Computed values

At the band alignment in G0W0 (on r2SCAN's bands) level, a (001) slab of NbSe₂Br₂ [C2/m] shows an ionization energy (G0W0) of 6.13 eV and a depth of the G0W0 conduction band minimum below the vacuum level at the most stable surface of 4.11 eV.